Calculated properties

When a Ga atom (bonded to 4 O; 2.86 Å from the defect) at interstitial H (charge +1; as a hydroxyl; nearest metals Zn at 2.4 Å, Zn at 2.6 Å, Zn at 2.8 Å, Ga at 2.9 Å and In at 3.0 Å) in a-InGaZnO (In:Ga:Zn = 1:1:2) is calculated with r2SCAN (remark: such values missed their lab check; a learned potential made the glass; includes a lasting rearrangement of the glass), the ⁷¹Ga quadrupole coupling C_Q (eQV_zz/h) is 15.1 MHz and the asymmetry parameter η of the electric field gradient tensor is 0.71.

When Ti_Al substitutional defect at the coincidence-site interface of RuAl(110) and cubic (3C) SiC(111) with Si termination (interfacial solute density of one atom per 1.64 nm², 13:20 surface cells in coincidence at 16.1°, SiC side strained by 0.8% and -1.3%) is calculated with r2SCAN (remark: not checked against measurements; an idealized interface, with no sites tried inside the SiC; the host has moments that may be an artifact), the impurity segregation energy at the most favourable site with respect to a substitutional lattice site in bulk RuAl (negative = exothermic) is -0.04 eV.

When CH2NH_ads → CH2N_ads + H_ads on aluminum-terminated Ni2Al3(10-11) is calculated with harmonic transition-state theory on r2SCAN+rVV10//rev-vdW-DF2 (remark: the same calculation in rev-vdW-DF2 missed its lab check on barriers; the surface itself rearranges), the log₁₀ of the forward rate constant kf (s⁻¹) at 200 °C is -3.0, the log₁₀ of the forward rate constant kf (s⁻¹) at 300 °C is -0.1, the log₁₀ of the forward rate constant kf (s⁻¹) at 400 °C is 1.9, the log10 of the reverse rate coefficient in s⁻¹ per surface site at 300 °C, for unit coverages of the reacting species is -2.9 and the log10 of the reaction probability per gas-surface collision at 300 °C is 0.0.

We ran rev-vdW-DF2 on r2SCAN+rVV10 geometries on the reaction La-O + H2O → La-OH + H-O of one molecule with one La-O bond in amorphous La2O3 (lowest found in a search over such bonds) (remark: the same calculation in r2SCAN+rVV10 missed its lab check on reaction energies; a learned potential made the glass; the search is unsure in glasses with a metal; the attacked bond doesn't fully break) and found that its product-state energy with the free molecule plus empty glass as the zero of energy (negative = more stable) is -1.89 eV.

When an O vacancy holding one H (charge 0; as H on metal; the missing O was bonded to 1 Ga and 3 Zn; nearest metals Zn at 1.5 Å, Ga at 2.0 Å, Zn at 2.5 Å, Ga at 3.1 Å and Zn at 3.1 Å) in amorphous In-Ga-Zn oxide (In:Ga:Zn = 1:3:6) is calculated with LAK on r2SCAN geometries (remark: not checked against measurements; a learned potential made the glass; this form is never the stable one in HSE06), the standard deviation of the full EPR spectrum due to In, Ga and H hyperfine splittings is 93.8 mT, the rms width of the whole ESR spectrum from In, Ga and H hyperfine coupling with the dominant nucleus omitted is 12.5 mT and the spin participation ratio (as a fraction of a cell of about 150 atoms) is 0.043.

When substitutional tungsten on the hafnium site next to substitutional aluminum on the zirconium site in HfZrO4 [No. 7] (polar orthorhombic phase, Hf and Zr in alternate (001) planes, charge -2, spin 3/2, about C1 symmetry, nucleus: Zr with 7 O at 2.02 to 2.41 Å, 3.06 Å from the atom with the most spin) is calculated with PBEsol on HSE06 geometries (remark: hardly checked against measurements for such a metal; the isotropic part lacks core polarization), the ⁹¹Zr anisotropic hyperfine coupling constant b (A∥ = a + 2b) is -1.32 MHz.

We ran r2SCAN+rVV10 with HSE06 band edges on interstitial Pt in orthorhombic Sb2Se3 [Pnma] (in the growth that favours it most, with chemical potentials relative to the elements of -0.86 eV for Pt) (remark: a lower state may be missing; not checked against measurements) and found that its formation energy at the VBM for charge state +4 is -0.74 eV, its formation energy at the VBM for charge state +3 is -0.12 eV, its formation energy at the VBM for charge state +2 is 0.38 eV, its formation energy at the VBM for charge state +1 is 1.13 eV, its formation energy at the VBM for charge state 0 is 1.52 eV and its formation energy at the VBM for charge state -1 is 2.68 eV.

When initially unpassivated 4H-SiC(11-20) with 3.7 nm⁻² adsorbed I (A = 1.07 nm² per surface cell) is calculated with r2SCAN+rVV10 (remark: from a provisional projection), the mean I-C ICOHP for added iodine bonded to 1 C is -5.05 eV and the average covalent bond order ICOBI between I and C for newly added I bonded to 1 C is 0.91.

When the loss of one H atom from adsorbed CHCHCCHO to the Rh(100) surface, leaving CHCHCCO* and H* is calculated with r2SCAN+rVV10//rev-vdW-DF2 (remark: the same calculation in rev-vdW-DF2 missed its lab check), the activation energy from the adsorbed reactant is 0.89 eV.

When the surface reaction Si2H6(ads) → 2 SiH3(ads) on Si-terminated tetragonal WSi2(112) with 12.9 O per nm² coadsorbed (lateral cell area: 1.24 nm²) is calculated with harmonic transition-state theory on optB88-vdW//rev-vdW-DF2 (remark: the same calculation in rev-vdW-DF2 missed its lab check on clean surfaces' barriers; the surface itself rearranges; may include a further rebuilding of the surface; only an estimate, as no saddle converged), the log₁₀ of the forward rate constant kf (s⁻¹) at 200 °C is -18.9, the log₁₀ of the forward rate constant kf (s⁻¹) at 300 °C is -13.2, the log₁₀ of the forward rate constant kf (s⁻¹) at 400 °C is -9.2, the log10 of the reverse rate coefficient in s⁻¹ per surface site at 300 °C, for unit coverages of the reacting species is -12.7 and the log10 of the reactive sticking coefficient at 300 °C, neglecting site blocking by the layer is -23.4.

We ran rev-vdW-DF2 on the band of the antisymmetric Mo-F stretch of F bonded to Mo (one mode per cell) at the reacting site before the step O-MoF5* + H2O → O-MoF4(OH)* + HF (earlier: MoF6 binds at O-H and loses F as HF) on hydroxylated m-HfO2(-111) (2.3 terminal OH and 2.3 μ-OH per nm²) (A_cell = 1.3 nm²) (remark: such values missed their lab check in r2SCAN+rVV10; other bonds also changed, which the equation doesn't show) and found that its harmonic frequency is 631 cm⁻¹.

When N2 on Ru(0001) with 5.9 preadsorbed Cl atoms per nm² (lateral cell area: 1.02 nm²) is calculated with RPBE//rev-vdW-DF2 (remark: the same calculation in rev-vdW-DF2 missed its lab check on clean surfaces), the binding energy to the surface (negative if bound) is -0.28 eV and the change in adsorption energy relative to the clean surface (positive = weaker binding) is 0.03 eV.

When an In atom (neighbours O at 1.99, 2.07 and 2.10 Å; nearest metal In at 2.99 Å; 2.8 Å from the defect) at an O vacancy holding one H (charge 0; as H on metal; the missing O was bonded to 3 In; nearest metals In at 2.1 Å, In at 2.2 Å, In at 2.8 Å, In at 2.9 Å and In at 3.5 Å) in amorphous ternary oxide containing indium and zinc in a mole ratio of 2 to 1 is calculated with r2SCAN (remark: not checked against measurements; a learned potential made the glass; the structure isn't a minimum in HSE06; this method's Ga and In couplings were 30 to 70% too small in two measured radicals; the isotropic part lacks core polarization; this form is never the stable one in HSE06), the isotropic hyperfine constant A_iso of ¹¹⁵In is 1668 MHz, the smallest-magnitude principal value of the ¹¹⁵In hyperfine tensor is 1600 MHz, the intermediate-magnitude principal value of the ¹¹⁵In hyperfine tensor is 1604 MHz and the strongest principal hyperfine coupling to the indium-115 nucleus is 1799 MHz.

When HfSi2 [No. 63] (C49 structure with c < a < b, shearing of (010) planes toward [100], other stresses fully relaxed) is calculated with PBEsol, the Cauchy shear stress τ under 19.4% shear deformation is 15.8 GPa, the Cauchy shear stress τ under 20.2% shear deformation is 15.8 GPa, the Cauchy shear stress τ under 21% shear deformation is 15.6 GPa, the Cauchy shear stress τ under 21.4% shear deformation is 15.4 GPa, the Cauchy shear stress τ under 21.9% shear deformation is 15.1 GPa and the Cauchy shear stress τ under 22.8% shear deformation is 13.9 GPa.

When an O atom (bonded to 2 Ga and 2 Zn; 2.81 Å from the defect) at an O vacancy holding one H (charge +1; as H on metal; the missing O was bonded to 2 Ga and 1 Zn; nearest metals Ga at 1.9 Å, Ga at 1.9 Å, Zn at 2.3 Å, Zn at 3.6 Å and Zn at 3.7 Å) in amorphous In-Ga-Zn oxide (In:Ga:Zn = 1:4:1) is calculated with HSE06 on r2SCAN geometries (remark: such values missed their lab check; a learned potential made the glass), the ¹⁷O C_Q is 2.79 MHz.

We ran HSE06 on substitutional vanadium on the boron site in zinc blende BP (chemical potentials referenced to the elemental phases) (remark: a hybrid suits this metal reservoir poorly; not checked against measurements) and found that its midgap formation energy is 2.91 eV, its ground-state defect charge for EF − EV = Eg/2 is 0.00 e and its formation energy at the VBM for charge state 0 is 2.91 eV.

When H2 adsorbed on Al-terminated Al3Ti(110) precovered with 8.6 CH3 per nm² (1.4 nm² cell) is calculated with RPBE//rev-vdW-DF2 (remark: the same calculation in rev-vdW-DF2 missed its lab check on clean surfaces; the layer has a lower arrangement that the search missed; the layer is metastable), the binding energy to the surface (negative if bound) is 0.01 eV and the change in adsorption energy relative to the clean surface (positive = weaker binding) is 0.00 eV.

When the gas-phase abstraction reaction of F atoms with SiH3N(CH3)2 to give SiH3N(CH2)(CH3) and HF is calculated with ωB97X-D3(BJ), the length of the newly formed F–H bond in the second product is 0.93 Å, the Mayer bond index for the F-H bond formed in the second product is 0.97 and the Hirshfeld charge of the fluorine atom in the second product is -0.22 e.

When a C atom (in a molecule with no bond to the surface; bonded to N and 2 C; C-N 1.37 Å, C-C 1.40 to 1.41 Å) of intact adsorbed benzotriazole on α-cristobalite SiO2(101) with 2.4 OSiMe3 and 2.4 OH per nm² (coverage 0.61 per nm²) is calculated with r2SCAN ΔSCF on r2SCAN+rVV10 geometries (remark: not checked against measurements; one of several forms of this termination), the core-level C 1s binding-energy shift (relative to C bonded to N and 2 C in gaseous benzotriazole, 1.38, 1.40 and 1.41 Å from its heavy neighbours) is -0.65 eV, the initial-state part of the C 1s shift (relative to C bonded to N and 2 C in gaseous benzotriazole, 1.38, 1.40 and 1.41 Å from its heavy neighbours) is 0.15 eV and the final-state (screening) part of the C 1s shift (relative to C bonded to N and 2 C in gaseous benzotriazole, 1.38, 1.40 and 1.41 Å from its heavy neighbours) is -0.80 eV.

We ran r2SCAN on a Ga atom (bonded to 5 O; 3.10 Å from the defect) at an O vacancy with one H 3.0 Å away (charge -1; as H on metal; the missing O was bonded to 3 Ga; the metals nearest to the vacant site are Ga at 1.4 Å, Ga at 1.7 Å, Ga at 2.2 Å, Ga at 3.5 Å and Ga at 3.5 Å) in amorphous ternary oxide containing indium and gallium in a mole ratio of 1 to 5 (remark: not checked against measurements; a learned potential made the glass; metals trap two of the electrons, and in HSE06 such forms are almost never as stable as charge +1; includes a lasting rearrangement of the glass; without the cell's charged background, about 0.2 eV higher per unit of positive charge; with the core hole its sign may differ) and found that its initial-state Ga 1s core-level binding energy shift relative to the Ga average in the defect-free film is -0.06 eV and its initial-state ΔBE(Ga 1s) vs. the same atom without the defect is 0.07 eV.

When monoclinic (P21/c) ZrO2 with Sr on 3.12% of the cation sites and Nb on 6.25% of the cation sites (stress-free, one quasi-random Zr29Nb2SrO64 cell) is calculated with PBEsol (remark: not checked against measurements), the tr(ε∞)/3 is 5.39.

When a vacant N site near the interface of SiO2 on both polar faces of Al0.25Ga0.75N (5.9 Å into the Al0.25Ga0.75N from interface 2, the N face, (000-1), of Al0.25Ga0.75N against SiO2, at a site bonded to 2 Al + 2 Ga, Fermi level at the VBM of Al0.25Ga0.75N, against N2 molecules) is calculated with HSE06 (remark: one site in one model; not checked against measurements), the E^f (q = +1) is 1.65 eV, the E^f (q = 0) is 4.93 eV and the E^f (q = -1) is 8.37 eV.

When the vapor-phase protonolysis of Zr(N(CH3)2)4 with CH3OH, yielding Zr(N(CH3)2)3(CH3O) + HN(CH3)2 is calculated with ωB97M-V//ωB97X-D3(BJ) (remark: this method missed its lab check on transition metals' reaction enthalpies), the ΔH of reaction at 298 K is -72.3 kJ mol⁻¹, the free enthalpy of reaction ΔrG at 100 °C and 1 bar is -78.2 kJ mol⁻¹, the free enthalpy of reaction ΔrG at 200 °C and 1 bar is -79.4 kJ mol⁻¹, the free enthalpy of reaction ΔrG at 300 °C and 1 bar is -80.6 kJ mol⁻¹ and the free enthalpy of reaction ΔrG at 400 °C and 1 bar is -81.7 kJ mol⁻¹.

We ran HSE06 on r2SCAN+rVV10 geometries on rock salt AlN with Mg on 12.5% of the cation sites and Hf on 12.5% of the cation sites (stress-free, one quasi-random Al36Mg6Hf6N48 cell) (remark: the same calculation in r2SCAN+rVV10 missed its lab check) and found that its relative energy (wurtzite phase = 0) is 218.4 meV per formula unit.

When a surface Mg atom (bonded to 5 O, and to O of the adsorbate; 0.1 Å above the adsorbate-free surface's top heavy atom; one of 2 alike) beside reacted hexafluoroacetylacetone (enol) (split into C5HF6O2 (on Mg) and H (on O)) on clean MgO(100) slab (θ = 0.71 nm⁻²) is calculated with PBEsol ΔSCF on r2SCAN+rVV10 geometries (remark: its lab check passed, but had no case like this; other products may be lower), the ΔBE(Mg 2p3/2) vs. the substrate peak is 0.86 eV.

We ran r2SCAN on an O atom (bonded to 3 In and 1 Ga; 2.97 Å from the defect) at interstitial H (charge +1; as a hydroxyl; nearest metals In at 2.5 Å, In at 2.6 Å, In at 2.7 Å, In at 2.7 Å and Ga at 3.2 Å) in amorphous ternary oxide containing indium and gallium in a mole ratio of 2 to 1 (remark: such values missed their lab check; a learned potential made the glass) and found that its ¹⁷O C_Q is 2.74 MHz and its asymmetry parameter η of the electric field gradient tensor is 0.44.

We ran r2SCAN ΔSCF on r2SCAN+rVV10 geometries on a C atom (bonded to 3 F, and to Si of the surface) of intact adsorbed CF3 on clean C54 TiSi2(001) surface (θ = 0.64 nm⁻²) (remark: its lab check passed, but had no case like this; the thin slab distorts; the surface is metastable, as it has a lower form) and found that its C 1s BE (vs. EF, one-point calibration to experiment) is 290.72 eV.

We ran r2SCAN on W diffusion along the Σ11 (332)[1-10] symmetric tilt grain boundary in bcc Mo (remark: this method missed its lab check) and found that its segregation energy relative to the most stable site in bulk Mo (negative = favourable) is 0.01 eV.

We ran ωB97M(2) with measured sublimation enthalpies and rev-vdW-DF2's formation energy of the solid on the reaction 13 Al(CH3CH(CH2)CH3)3(g) + 3 [CuI]3(g) → Cu9Al4(s) + 9 Al(CH3CH(CH2)CH3)2I(g) + 21 CH3C(CH2)CH3(g) + 21/2 H2(g) (remark: the same calculation in ωB97M-V missed its lab check) and found that its ΔH_rxn(298 K) is 6.09 eV.

We ran rev-vdW-DF2 on r2SCAN+rVV10 geometries on the reaction Al-O + H2 → Al-H + H-O of one molecule with one Al-O bond in a-Zr2Al2O7 (at one 1.81 Å bond chosen for a low-energy saddle point, where the Al under attack has 5 O neighbours and the leaving O has 1 Al and 2 Zr, its other bonds lying at 101° and 125° to this one) (remark: barely checked against measurements; a learned potential made the glass; other bonds change too; probably about 0.2 eV too low, to judge by coupled cluster on molecules; the search is unsure in glasses with a metal; the attacked bond doesn't fully break) and found that its transition-state energy relative to the gas-phase molecule and pristine glass is 1.42 eV and its activation energy Ea from the lowest-energy pre-reaction state at the bond is 0.77 eV.

We ran ωB97M-V/SMD//B3LYP-D4 on hydrated HF and H3O⁺ cleaving the Ge-Ge bond of Ge(GeH3)3-GeH3, a cluster model of Ge (3 explicit H2O added, c(etchant) = 1 mol/L, etchant parts already associated, dissociative) (remark: this method missed its lab check) and found that its electronic energy of the pre-reaction complex with respect to the separated reactants is -30.9 kJ mol⁻¹, its electronic energy of the first transition state relative to the separated reactants (Ge-Ge breaks and 2 H transfers) is 122.1 kJ/mol, its electronic energy of the intermediate relative to the separated reactants (with the bond broken and nothing in its place) is 68.8 kJ/mol, its electronic energy of the second transition state relative to the separated reactants (Ge-F forms and 2 H transfers) is 69.8 kJ/mol and its electronic energy change from the isolated reactants to the product complex is -20.4 kJ mol⁻¹.

When the band of the Si-Cl stretch of Cl bonded to Si (mixed with the motion of the slab's own bonds; rock of SiH3 bonded to Si; one mode per cell) at the reacting site after the step SiH3Cl(g) → SiH3* + Cl* (at the two atoms of one dimer (bare Si and bare Si)) on otherwise H-covered Si(001)-2×1 (2.4 nm² cell) is calculated with PBEsol (remark: not checked against measurements; the product may have lower forms; rough, from few k-points), the absolute IR intensity A per cell (E ∥ surface, both directions summed) is 2.4 km/mol.